Computed values

AlCo3Pt2 in P2/m, No. 10, on the lattice of FeCo3Pt2 by PET-OMat-S (machine-learned potential) → wavenumber of the lowest-lying optical phonon at the Brillouin zone centre (negative if imaginary) 64.92 1/cm
Zn2Sn in Fm-3m, No. 225 by WC → wavenumber of the lowest-lying optical phonon at the Brillouin zone centre (negative if imaginary) 114.7 1/cm
CsHS (cesium hydrosulfide) in I4/m, No. 87 by PBEsol → wavenumber of the lowest-lying optical phonon at the Brillouin zone centre (negative if imaginary) 34.99 1/cm, mean high-frequency relative permittivity 3.746, long-wavelength index of refraction (isotropic average) 1.935, birefringence Δn (ne − no) -0.062
ZnAl2SiN4 in Pm, No. 6 by PBEsol → wavenumber of the lowest-lying optical phonon at the Brillouin zone centre (negative if imaginary) 152.8 1/cm
NaAg2ScCl6 in R-3, No. 148 by PBEsol → wavenumber of the lowest-lying optical phonon at the Brillouin zone centre (negative if imaginary) 36.26 1/cm, mean high-frequency relative permittivity 3.895, long-wavelength index of refraction (isotropic average) 1.974, birefringence Δn (ne − no) 0.029
Cd3Sn in Pm-3m, No. 221 by HISS → wavenumber of the lowest-lying optical phonon at the Brillouin zone centre (negative if imaginary) 45.81 1/cm
SnGe7Pb4 in P3m1, No. 156 by PBEsol → wavenumber of the lowest-lying optical phonon at the Brillouin zone centre (negative if imaginary) 15.87 1/cm
AgAlSe2 (silver aluminium selenide) in P3m1, No. 156, +1.5% uniaxial strain along [1-100] by PBEsol → wavenumber of the lowest-lying optical phonon at the Brillouin zone centre (negative if imaginary) 50.79 1/cm